crystal	symmetry	system	theory	remark	result
Bi3 Nb1 O5	No. 31	-	r²SCAN+rVV10	-	formation energy -1.75 eV per atom
ordered CaMg₀.₅Zn₀.₅AsCl	No. 160	-	HSE	-	net magnetic moment 0.00 μB per atom
Fr2 Hg1 O2	No. 139	-	r²SCAN	-	volume 30.2 Å³ per atom
La1 Mg1 Si2	No. 63	-	r²SCAN	-	shear modulus 42 GPa; Young's modulus 106 GPa
MgB2O4	C2/c	-	r²SCAN	-	density 2.87 g/cm³; energy above competing phases 18 meV/atom; cohesive energy 6.38 eV/atom
Al1 B3 Mo2 O9	No. 15	-	r²SCAN+U	-	shear modulus 96 GPa; Young's modulus 248 GPa
Ga1 N2 Ti1	No. 62	-	r²SCAN	the magnetic order is undecided	net magnetic moment 0.00 μB per atom
Cd4 Cu1 O5	No. 14	-	r²SCAN+U	the magnetic order is undecided	net magnetic moment 0.10 μB per atom
Ba2LuO5	P1	-	r²SCAN	-	density 6.48 g/cm³; energy above competing phases 79 meV/atom; cohesive energy 5.49 eV/atom; states at Fermi level 0.20 per eV per atom
BaGe₂ (barium digermanide)	No. 164	(112̄2) facet	r²SCAN	-	surface energy 0.52 J/m²
MnIrAl	P4/mmm	-	r²SCAN	-	formation energy -0.68 eV per atom
Y3VC2N2	P63/mmc	double counting: fixed, bands: r2scan, kelvin: 600	r²SCAN+DMFT at 600 K with a fixed double counting	-	magnetic ions' share of the states at the poorer edge of the gap by DMFT, taken as 0 if there is no gap or a wide band sets it 0.00 %